Calculated properties

Formula & Symmetry & System & Theory & Remark & Surface energy [J/m2] \\
\hline
Ca7BeZn16Sb16 & P3m1 & (0001) surface & r2SCAN & - & 0.35 \\
Ag2PbMgS4 & I-4 & (213) surface & r2SCAN+rVV10 & may be polar & 0.54 \\
(112)-oriented Cu$_{3}$AsO$_{4}$ surface & I-42m & - & r2SCAN+rVV10 & - & 0.22 \\
(102)-oriented Bi$_{2}$Au$_{5}$Sb$_{4}$ surface & C2/c & - & r2SCAN+D4 & - & 0.63 \\
CoAl3O6 & Cm & (010) surface, no spin & r2SCAN & - & 2.49 \\
(001)-oriented PdRuLa$_{2}$Ge$_{2}$ surface & P-4m2 & - & r2SCAN & - & 0.45 \\
Zr4NbGe3 & I4/mcm & (001) surface & r2SCAN & - & 1.83 \\
Co3RuAl4 & Im-3m & (211) surface, no spin & r2SCAN & - & 2.93 \\
(10-10)-oriented InPd$_{8}$B surface & P-31m & - & r2SCAN & - & 1.60 \\
(0001)-oriented Re$_{3}$WZr$_{2}$ surface & R-3 & - & r2SCAN & - & 3.04 \\
(110)-oriented Co$_{20}$Ta$_{3}$B$_{6}$ surface & Fm-3m & - & r2SCAN & - & 2.92 \\
(201)-oriented Re$_{3}$W$_{2}$O$_{2}$N$_{8}$H$_{5}$ surface & Cm & - & r2SCAN+rVV10 & may be polar & 1.99 \\